Relaxed structures from a DFT study of the ligand transfer O* + BF3 → O-BF2* + F*, which hands F to a top Al atom (originally bonded to 3 O) on bare α-Al2O3(0001)

They can include metastable forms and reference structures, such as a clean host or a free molecule. Learned potentials proposed many of the starting structures, and made any amorphous part.

A slab (Al56BF3O84), relaxed in r2SCAN+rVV10 with the first 35 atoms held:
144
Lattice="12.5758 0 0 -6.2879 10.891 0 0 0 22.5" pbc="T T F"
Al 0.001 0 6
Al 8.085 1.556 6
Al 3.594 3.112 6
Al -0.897 4.668 6
Al 7.187 6.224 6
Al 2.696 7.78 6
Al -1.796 9.335 6
O 11.002 0.59 6.137
O 1.299 1.069 6.137
O 3.871 1.453 6.137
O 6.511 2.146 6.137
O 9.383 2.625 6.137
O -0.621 3.009 6.137
O 2.019 3.702 6.137
O 4.892 4.181 6.137
O 7.464 4.565 6.137
O -2.472 5.258 6.137
O 0.401 5.737 6.137
O 2.972 6.121 6.137
O 5.612 6.814 6.137
O -4.091 7.293 6.137
O -1.519 7.677 6.137
O 1.121 8.369 6.137
O 3.994 8.848 6.137
O 6.565 9.233 6.137
O -3.37 9.925 6.137
O -0.498 10.404 6.137
O 2.074 10.789 6.137
Al 5.391 1.038 7.002
Al 0.899 2.594 7.002
Al 8.984 4.149 7.002
Al 4.492 5.705 7.002
Al 0.001 7.261 7.002
Al -4.491 8.817 7.002
Al 3.594 10.373 7.002
Al 2.695 0.519 7.282
Al 10.782 2.075 7.283
Al 6.288 3.632 7.283
Al 1.798 5.187 7.284
Al -2.694 6.743 7.285
Al 5.39 8.299 7.284
Al 0.899 9.853 7.281
O 4.277 0.06 8.279
O 6.793 0.557 8.275
O 9.596 0.934 8.278
O -0.213 1.619 8.281
O 2.302 2.116 8.277
O 5.105 2.489 8.277
O 7.869 3.178 8.287
O 10.384 3.674 8.279
O 0.612 4.046 8.279
O 3.383 4.73 8.282
O 5.895 5.231 8.286
O 8.69 5.598 8.292
O -1.116 6.285 8.281
O 1.399 6.787 8.274
O 4.212 7.158 8.285
O 6.967 7.843 8.286
O -3.092 8.339 8.282
O -0.29 8.712 8.279
O 2.481 9.398 8.278
O 4.997 9.899 8.279
O -4.778 10.269 8.282
Al 0.002 0.001 9.177
Al 8.089 1.55 9.166
Al 3.596 3.109 9.168
Al -0.896 4.667 9.173
Al 7.18 6.231 9.176
Al 2.695 7.779 9.168
Al -1.797 9.333 9.176
Al 5.385 1.025 9.578
Al 0.906 2.595 9.583
Al 8.982 4.15 9.585
Al 4.486 5.711 9.611
Al 0 7.265 9.582
Al -4.491 8.822 9.591
Al 3.599 10.372 9.584
O 6.694 2.018 10.449
O 8.377 0.108 10.475
O 11.18 0.481 10.477
O 1.122 0.978 10.478
O 3.886 1.667 10.468
O 9.205 2.533 10.473
O -0.603 3.22 10.473
O 2.205 3.596 10.465
O 4.734 4.091 10.479
O 7.44 4.774 10.509
O -2.302 5.142 10.478
O 0.217 5.647 10.474
O 2.964 6.344 10.451
O 5.791 6.676 10.521
O 8.297 7.195 10.472
O -1.511 7.884 10.476
O 1.289 8.265 10.475
O 3.813 8.758 10.47
O 6.574 9.441 10.479
O -3.192 9.818 10.478
O -0.682 10.308 10.473
Al 6.293 3.57 11.395
Al 2.705 0.531 11.474
Al 10.795 2.075 11.471
Al 1.812 5.199 11.46
Al -2.693 6.747 11.47
Al 5.382 8.296 11.488
Al 0.896 9.861 11.474
Al 8.099 1.554 11.749
Al 3.604 3.141 11.748
Al 2.695 7.789 11.738
Al 0.01 -0.001 11.758
Al -0.883 4.673 11.753
Al 7.185 6.247 11.76
Al -1.796 9.344 11.759
O 6.964 0.466 12.617
O 9.611 1.148 12.623
O -0.384 1.529 12.619
O 2.492 2.021 12.619
O 5.135 2.714 12.584
O 7.688 3.11 12.569
O -1.994 3.557 12.622
O 0.638 4.258 12.613
O 3.209 4.665 12.585
O 8.705 5.799 12.594
O -1.294 6.196 12.617
O 1.583 6.681 12.624
O 4.203 7.376 12.603
O 6.791 7.762 12.624
O -2.918 8.231 12.621
O -0.276 8.925 12.623
O 2.295 9.315 12.612
O 5.17 9.791 12.626
O -4.757 10.481 12.627
O -2.184 10.875 12.624
Al 5.394 1.058 12.811
Al 0.913 2.6 12.773
Al 9.012 4.147 12.752
Al 0.004 7.266 12.769
Al -4.487 8.824 12.813
Al 3.596 10.378 12.778
O 6.06 5.176 12.889
Al 4.354 5.78 13.142
B 6.297 5.02 14.353
F 4.835 5.581 14.82
F 6.346 3.778 14.854
F 7.188 5.875 14.886

A slab (Al56BF3O84), relaxed in r2SCAN+rVV10 with the first 35 atoms held:
144
Lattice="12.5758 0 0 -6.2879 10.891 0 0 0 22.5" pbc="T T F"
Al 0.001 0 6
Al 8.085 1.556 6
Al 3.594 3.112 6
Al -0.897 4.668 6
Al 7.187 6.224 6
Al 2.696 7.78 6
Al -1.796 9.335 6
O 11.002 0.59 6.137
O 1.299 1.069 6.137
O 3.871 1.453 6.137
O 6.511 2.146 6.137
O 9.383 2.625 6.137
O -0.621 3.009 6.137
O 2.019 3.702 6.137
O 4.892 4.181 6.137
O 7.464 4.565 6.137
O -2.472 5.258 6.137
O 0.401 5.737 6.137
O 2.972 6.121 6.137
O 5.612 6.814 6.137
O -4.091 7.293 6.137
O -1.519 7.677 6.137
O 1.121 8.369 6.137
O 3.994 8.848 6.137
O 6.565 9.233 6.137
O -3.37 9.925 6.137
O -0.498 10.404 6.137
O 2.074 10.789 6.137
Al 5.391 1.038 7.002
Al 0.899 2.594 7.002
Al 8.984 4.149 7.002
Al 4.492 5.705 7.002
Al 0.001 7.261 7.002
Al -4.491 8.817 7.002
Al 3.594 10.373 7.002
Al 2.692 0.515 7.281
Al 10.78 2.078 7.288
Al 6.292 3.626 7.281
Al 1.79 5.189 7.287
Al -2.688 6.742 7.283
Al 5.391 8.304 7.283
Al 0.9 9.854 7.283
O 4.274 0.068 8.279
O 6.788 0.563 8.267
O 9.596 0.929 8.271
O -0.218 1.621 8.286
O 2.288 2.108 8.272
O 5.09 2.513 8.293
O 7.868 3.18 8.275
O 10.391 3.674 8.278
O 0.612 4.046 8.286
O 3.39 4.722 8.294
O 5.892 5.241 8.288
O 8.707 5.597 8.271
O -1.102 6.291 8.275
O 1.42 6.784 8.29
O 4.209 7.155 8.294
O 6.95 7.827 8.296
O -3.095 8.343 8.277
O -0.283 8.713 8.279
O 2.482 9.399 8.278
O 4.996 9.897 8.279
O -4.786 10.265 8.281
Al 12.568 0.004 9.184
Al 8.092 1.555 9.158
Al 3.549 3.083 9.171
Al -0.897 4.678 9.189
Al 7.227 6.204 9.156
Al 2.698 7.804 9.197
Al -1.796 9.332 9.173
Al 4.488 5.712 9.518
Al 5.386 1.031 9.579
Al 0.876 2.599 9.6
Al 9.003 4.139 9.616
Al 0.009 7.258 9.593
Al -4.502 8.832 9.593
Al 3.6 10.383 9.595
O 6.691 2.022 10.423
O 9.211 2.503 10.44
O -2.276 5.16 10.449
O 8.281 7.198 10.437
O 8.37 0.101 10.469
O 11.178 0.49 10.487
O 1.115 0.981 10.482
O 3.883 1.696 10.465
O -0.623 3.224 10.5
O 2.203 3.59 10.465
O 7.447 4.793 10.457
O 0.224 5.643 10.482
O 3.027 6.309 10.514
O -1.51 7.891 10.468
O 1.308 8.256 10.48
O 3.811 8.766 10.478
O 6.561 9.446 10.48
O -3.197 9.829 10.472
O -0.683 10.31 10.466
O 4.76 4.208 10.596
O 5.706 6.622 10.634
Al 6.353 3.561 11.406
Al 2.695 0.533 11.477
Al 10.756 2.107 11.509
Al 1.778 5.183 11.512
Al -2.677 6.741 11.461
Al 5.382 8.338 11.536
Al 0.901 9.863 11.472
Al 8.11 1.553 11.732
Al 7.257 6.26 11.745
Al -1.795 9.351 11.75
Al -0.004 0.025 11.764
Al 3.59 3.124 11.791
Al -0.943 4.666 11.789
Al 2.7 7.798 11.799
Al 4.521 5.722 12.202
O 7.714 3.093 12.504
O 8.751 5.802 12.535
O 6.969 0.464 12.605
O 9.603 1.143 12.635
O -0.405 1.548 12.638
O 2.47 2.015 12.633
O 5.148 2.696 12.564
O 0.6 4.253 12.639
O 3.214 4.668 12.588
O -1.294 6.212 12.626
O 1.564 6.685 12.623
O 4.226 7.366 12.61
O 6.823 7.778 12.592
O -2.916 8.244 12.608
O -0.276 8.933 12.616
O 2.294 9.325 12.636
O -4.766 10.494 12.628
O -2.185 10.884 12.614
O 10.474 3.596 12.654
O 5.172 9.814 12.653
Al 5.405 1.051 12.826
Al 0.897 2.604 12.824
O 6.137 5.159 12.828
Al -0.001 7.277 12.8
Al -4.476 8.844 12.839
Al 3.594 10.383 12.827
Al 8.906 4.184 13.103
B 6.392 5.026 14.312
F 7.902 4.522 14.562
F 5.642 4.07 14.885
F 6.378 6.226 14.921

A slab (Al56BF3O84), relaxed in r2SCAN+rVV10 with the first 35 atoms held:
144
Lattice="12.5758 0 0 -6.2879 10.891 0 0 0 22.5" pbc="T T F"
Al 0.001 0 6
Al 8.085 1.556 6
Al 3.594 3.112 6
Al -0.897 4.668 6
Al 7.187 6.224 6
Al 2.696 7.78 6
Al -1.796 9.335 6
O 11.002 0.59 6.137
O 1.299 1.069 6.137
O 3.871 1.453 6.137
O 6.511 2.146 6.137
O 9.383 2.625 6.137
O -0.621 3.009 6.137
O 2.019 3.702 6.137
O 4.892 4.181 6.137
O 7.464 4.565 6.137
O -2.472 5.258 6.137
O 0.401 5.737 6.137
O 2.972 6.121 6.137
O 5.612 6.814 6.137
O -4.091 7.293 6.137
O -1.519 7.677 6.137
O 1.121 8.369 6.137
O 3.994 8.848 6.137
O 6.565 9.233 6.137
O -3.37 9.925 6.137
O -0.498 10.404 6.137
O 2.074 10.789 6.137
Al 5.391 1.038 7.002
Al 0.899 2.594 7.002
Al 8.984 4.149 7.002
Al 4.492 5.705 7.002
Al 0.001 7.261 7.002
Al -4.491 8.817 7.002
Al 3.594 10.373 7.002
Al 2.695 0.516 7.286
Al 10.782 2.075 7.284
Al 6.291 3.629 7.277
Al 1.794 5.188 7.283
Al -2.692 6.741 7.283
Al 5.39 8.302 7.28
Al 0.898 9.853 7.284
O 4.272 0.066 8.288
O 6.788 0.566 8.287
O 9.603 0.938 8.279
O -0.211 1.614 8.287
O 2.299 2.109 8.288
O 5.099 2.487 8.29
O 7.873 3.169 8.274
O 10.386 3.664 8.289
O 0.613 4.04 8.287
O 3.372 4.731 8.278
O 5.886 5.227 8.275
O 8.701 5.605 8.266
O -1.106 6.284 8.273
O 1.404 6.782 8.279
O 4.196 7.159 8.276
O 6.972 7.848 8.272
O -3.089 8.342 8.283
O -0.286 8.709 8.275
O 2.481 9.4 8.276
O 4.996 9.897 8.284
O -4.778 10.27 8.287
Al 7.192 6.236 9.149
Al 8.099 1.555 9.162
Al 3.575 3.108 9.159
Al -0.893 4.671 9.187
Al 2.686 7.786 9.173
Al -1.79 9.328 9.176
Al -6.286 10.889 9.185
Al 5.386 1.019 9.605
Al 0.883 2.587 9.599
Al 9.018 4.151 9.603
Al 4.477 5.733 9.565
Al -0.007 7.247 9.587
Al -4.484 8.818 9.592
Al 3.601 10.374 9.588
O 8.372 0.11 10.447
O 4.674 4.068 10.436
O 7.48 4.773 10.402
O -2.271 5.155 10.445
O 5.789 6.707 10.445
O -0.69 10.281 10.45
O 11.17 0.483 10.492
O 1.124 0.977 10.502
O 3.909 1.672 10.533
O 6.692 2.075 10.474
O 9.146 2.537 10.519
O -0.625 3.206 10.488
O 2.194 3.574 10.49
O 0.222 5.636 10.482
O 2.984 6.317 10.484
O 8.302 7.188 10.467
O -1.513 7.869 10.48
O 1.296 8.246 10.467
O 3.809 8.746 10.471
O 6.578 9.44 10.482
O -3.195 9.815 10.491
Al 6.271 3.701 11.189
Al 0.896 9.84 11.432
Al 2.711 0.504 11.507
Al 10.747 2.096 11.519
Al 1.782 5.174 11.478
Al -2.704 6.692 11.493
Al 5.395 8.291 11.465
Al 7.225 6.206 11.732
Al 12.571 0.004 11.768
Al 8.067 1.554 11.752
Al 3.594 3.095 11.755
Al -0.944 4.637 11.778
Al 2.696 7.771 11.756
Al -1.798 9.312 11.753
O 6.033 5.069 12.442
O 6.946 0.414 12.503
O 9.567 1.136 12.638
O -0.405 1.526 12.644
O 10.466 3.563 12.6
O 0.613 4.233 12.62
O 3.229 4.607 12.629
O 8.697 5.706 12.573
O -1.301 6.174 12.637
O 1.58 6.657 12.624
O 4.221 7.358 12.623
O 6.786 7.715 12.616
O -2.93 8.204 12.618
O -0.275 8.903 12.62
O 2.294 9.298 12.605
O 5.161 9.777 12.622
O -4.769 10.461 12.637
O 2.504 2.003 12.663
O 5.262 2.671 12.698
O -2.179 10.841 12.652
Al 0.907 2.58 12.797
Al 4.501 5.708 12.781
Al -0.001 7.241 12.779
Al -4.5 8.796 12.795
Al 3.585 10.37 12.785
O 7.564 3.052 12.938
Al 5.439 0.885 13.113
Al 9.039 4.194 13.371
B 6.322 3.032 13.692
F 6.117 1.642 14.565
F 6.089 3.925 14.656
F 9.046 4.19 15.026

A slab (Al56BF3O84), relaxed in r2SCAN+rVV10 with the first 35 atoms held:
144
Lattice="12.5758 0 0 -6.2879 10.891 0 0 0 22.5" pbc="T T F"
Al 0.001 0 6
Al 8.085 1.556 6
Al 3.594 3.112 6
Al -0.897 4.668 6
Al 7.187 6.224 6
Al 2.696 7.78 6
Al -1.796 9.335 6
O 11.002 0.59 6.137
O 1.299 1.069 6.137
O 3.871 1.453 6.137
O 6.511 2.146 6.137
O 9.383 2.625 6.137
O -0.621 3.009 6.137
O 2.019 3.702 6.137
O 4.892 4.181 6.137
O 7.464 4.565 6.137
O -2.472 5.258 6.137
O 0.401 5.737 6.137
O 2.972 6.121 6.137
O 5.612 6.814 6.137
O -4.091 7.293 6.137
O -1.519 7.677 6.137
O 1.121 8.369 6.137
O 3.994 8.848 6.137
O 6.565 9.233 6.137
O -3.37 9.925 6.137
O -0.498 10.404 6.137
O 2.074 10.789 6.137
Al 5.391 1.038 7.002
Al 0.899 2.594 7.002
Al 8.984 4.149 7.002
Al 4.492 5.705 7.002
Al 0.001 7.261 7.002
Al -4.491 8.817 7.002
Al 3.594 10.373 7.002
Al 2.693 0.521 7.286
Al 10.778 2.074 7.283
Al 6.288 3.629 7.284
Al 1.8 5.185 7.28
Al -2.697 6.741 7.277
Al 5.39 8.3 7.285
Al 0.902 9.856 7.283
O 4.27 0.067 8.288
O 6.786 0.562 8.287
O 9.589 0.929 8.273
O -0.212 1.617 8.283
O 2.301 2.115 8.287
O 5.098 2.489 8.287
O 7.862 3.177 8.289
O 10.386 3.667 8.266
O 0.617 4.042 8.272
O 3.379 4.729 8.284
O 5.893 5.219 8.279
O 8.69 5.601 8.274
O -1.11 6.293 8.275
O 1.408 6.79 8.276
O 4.206 7.156 8.276
O 6.978 7.842 8.287
O -3.089 8.344 8.29
O -0.282 8.719 8.278
O 2.477 9.397 8.279
O 4.991 9.898 8.275
O -4.772 10.271 8.289
Al -0.89 4.657 9.148
Al 12.567 0 9.176
Al 8.086 1.55 9.187
Al 3.592 3.113 9.185
Al 7.179 6.213 9.163
Al 2.707 7.785 9.173
Al -1.79 9.353 9.159
Al 5.393 1.055 9.599
Al 0.898 2.587 9.591
Al 8.967 4.119 9.603
Al 4.49 5.698 9.588
Al 0.033 7.26 9.565
Al -4.505 8.83 9.605
Al 3.586 10.387 9.587
O 9.194 2.502 10.444
O -2.3 5.14 10.401
O 0.22 5.637 10.445
O 5.791 6.699 10.447
O -1.507 7.922 10.435
O 8.363 0.103 10.482
O 11.165 0.489 10.481
O 1.116 0.973 10.492
O 3.878 1.651 10.502
O 6.683 2.051 10.488
O -0.619 3.22 10.466
O 2.193 3.588 10.481
O 4.715 4.089 10.492
O 7.506 4.815 10.52
O 2.976 6.333 10.471
O 8.333 7.171 10.475
O 1.285 8.261 10.484
O 3.799 8.759 10.467
O 6.555 9.461 10.45
O -3.201 9.782 10.533
O -0.695 10.317 10.49
Al -2.624 6.723 11.19
Al 5.38 8.309 11.432
Al 2.675 0.514 11.508
Al 10.741 2.109 11.492
Al 6.323 3.649 11.519
Al 1.789 5.186 11.465
Al 0.896 9.874 11.478
Al -0.93 4.644 11.729
Al 12.557 0.016 11.754
Al 8.082 1.612 11.778
Al 3.599 3.115 11.768
Al 7.194 6.239 11.754
Al 2.688 7.784 11.756
Al -1.811 9.344 11.754
O -1.321 6.244 12.442
O 6.767 7.781 12.504
O 6.953 0.465 12.62
O 9.591 1.153 12.636
O -0.414 1.549 12.621
O 2.461 2.013 12.637
O 5.117 2.701 12.643
O 7.735 3.159 12.601
O 10.476 3.619 12.568
O 0.595 4.269 12.615
O 3.193 4.646 12.622
O 6.082 5.15 12.639
O 1.568 6.67 12.623
O 4.211 7.368 12.605
O -0.319 8.904 12.629
O 2.281 9.308 12.624
O 5.154 9.791 12.62
O -3.011 8.11 12.698
O -4.792 10.47 12.653
O -2.212 10.834 12.663
Al 5.374 1.037 12.797
Al 0.886 2.612 12.796
Al 4.494 5.714 12.784
Al -0.001 7.252 12.782
Al 3.577 10.385 12.78
O 8.743 5.925 12.942
Al -4.646 8.851 13.111
Al 8.999 4.077 13.371
B -3.23 7.013 13.694
F -4.328 7.882 14.564
F -2.336 6.768 14.656
F 9.013 4.06 15.025

A slab (Al56BF3O84), relaxed in r2SCAN+rVV10 with the first 35 atoms held:
144
Lattice="12.5758 0 0 -6.2879 10.891 0 0 0 22.5" pbc="T T F"
Al 0.001 0 6
Al 8.085 1.556 6
Al 3.594 3.112 6
Al -0.897 4.668 6
Al 7.187 6.224 6
Al 2.696 7.78 6
Al -1.796 9.335 6
O 11.002 0.59 6.137
O 1.299 1.069 6.137
O 3.871 1.453 6.137
O 6.511 2.146 6.137
O 9.383 2.625 6.137
O -0.621 3.009 6.137
O 2.019 3.702 6.137
O 4.892 4.181 6.137
O 7.464 4.565 6.137
O -2.472 5.258 6.137
O 0.401 5.737 6.137
O 2.972 6.121 6.137
O 5.612 6.814 6.137
O -4.091 7.293 6.137
O -1.519 7.677 6.137
O 1.121 8.369 6.137
O 3.994 8.848 6.137
O 6.565 9.233 6.137
O -3.37 9.925 6.137
O -0.498 10.404 6.137
O 2.074 10.789 6.137
Al 5.391 1.038 7.002
Al 0.899 2.594 7.002
Al 8.984 4.149 7.002
Al 4.492 5.705 7.002
Al 0.001 7.261 7.002
Al -4.491 8.817 7.002
Al 3.594 10.373 7.002
Al 2.693 0.521 7.286
Al 10.778 2.074 7.283
Al 6.288 3.629 7.284
Al 1.8 5.185 7.28
Al -2.697 6.741 7.277
Al 5.39 8.3 7.285
Al 0.902 9.856 7.283
O 4.27 0.067 8.288
O 6.786 0.562 8.287
O 9.589 0.929 8.273
O -0.212 1.617 8.283
O 2.301 2.115 8.287
O 5.098 2.489 8.287
O 7.862 3.177 8.289
O 10.386 3.667 8.266
O 0.617 4.042 8.272
O 3.379 4.729 8.284
O 5.893 5.219 8.279
O 8.69 5.601 8.274
O -1.11 6.293 8.275
O 1.408 6.79 8.276
O 4.206 7.156 8.276
O 6.978 7.842 8.287
O -3.089 8.344 8.29
O -0.282 8.719 8.278
O 2.477 9.397 8.279
O 4.991 9.898 8.275
O -4.772 10.271 8.289
Al -0.89 4.657 9.148
Al 12.567 0 9.176
Al 8.086 1.55 9.187
Al 3.592 3.113 9.185
Al 7.179 6.213 9.163
Al 2.707 7.785 9.173
Al -1.79 9.353 9.159
Al 5.393 1.055 9.599
Al 0.898 2.587 9.591
Al 8.967 4.119 9.603
Al 4.49 5.698 9.588
Al 0.033 7.26 9.565
Al -4.505 8.83 9.605
Al 3.586 10.387 9.587
O 9.194 2.502 10.444
O -2.3 5.14 10.401
O 0.22 5.637 10.445
O 5.791 6.699 10.447
O -1.507 7.922 10.435
O 8.363 0.103 10.482
O 11.165 0.489 10.481
O 1.116 0.973 10.492
O 3.878 1.651 10.502
O 6.683 2.051 10.488
O -0.619 3.22 10.466
O 2.193 3.588 10.481
O 4.715 4.089 10.492
O 7.506 4.815 10.52
O 2.976 6.333 10.471
O 8.333 7.171 10.475
O 1.285 8.261 10.484
O 3.799 8.759 10.467
O 6.555 9.461 10.45
O -3.201 9.782 10.533
O -0.695 10.317 10.49
Al -2.624 6.723 11.189
Al 5.38 8.308 11.432
Al 2.675 0.513 11.508
Al 10.741 2.109 11.492
Al 6.323 3.649 11.519
Al 1.789 5.186 11.465
Al 0.896 9.874 11.478
Al -0.93 4.644 11.73
Al 12.557 0.015 11.754
Al 8.082 1.612 11.778
Al 3.6 3.115 11.768
Al 7.194 6.24 11.753
Al 2.688 7.784 11.756
Al -1.811 9.344 11.754
O -1.321 6.245 12.442
O 6.768 7.782 12.503
O 6.953 0.465 12.62
O 9.591 1.153 12.636
O -0.414 1.549 12.62
O 2.461 2.013 12.637
O 5.117 2.701 12.644
O 7.735 3.159 12.601
O 10.476 3.619 12.569
O 0.595 4.269 12.615
O 3.193 4.646 12.622
O 6.082 5.15 12.639
O 1.568 6.67 12.623
O 4.211 7.368 12.605
O -0.319 8.904 12.629
O 2.281 9.308 12.624
O 5.154 9.791 12.62
O -3.011 8.11 12.698
O -4.792 10.47 12.653
O -2.212 10.834 12.663
Al 5.374 1.037 12.797
Al 0.886 2.612 12.796
Al 4.494 5.714 12.784
Al -0.001 7.252 12.782
Al 3.577 10.385 12.78
O 8.743 5.925 12.942
Al -4.647 8.851 13.112
Al 8.998 4.077 13.371
B -3.229 7.012 13.693
F -4.329 7.884 14.565
F -2.337 6.768 14.656
F 9.007 4.06 15.025
